Computed values

Calculations on tetragonal CaLa₄Te₅ in I4/m with r2SCAN+rVV10 yield an imaginary dielectric function ε_2 (interband only) at 3 eV of 2.0 and an imaginary dielectric function ε_2 (interband only) at 5 eV of 9.7. With r2SCAN meta-GGA, we obtain for cubic V₃Al₂C in P4₁32 an imaginary dielectric function ε_2 (interband only) at 3 eV of 16 and an imaginary dielectric function ε_2 (interband only) at 5 eV of 12.